We ran r²SCAN on the nitrogen interstitial (N_i) in zirconium silicate [I41/amd, tetragonal] (remark: the guest may have taken a host atom's site; this charge state isn't settled) and found that its Bader charge of the N atom in charge state -3 is -1.92 e.
When the nitrogen interstitial (N_i) in rhombohedral bismuth telluride [R-3m, rhombohedral] is calculated with r²SCAN+rVV10, the Bader charge of the N atom in charge state 0 is -1.36 e and the Bader charge of the N atom in charge state -1 is -1.34 e.